Calculated properties

Mg4Mn4Si3Ge (space group I4mm), uniaxial strain ε = +1.5% along [110] by HISS (remark: not the ground state) -> net spin moment 1.4 μ_B/atom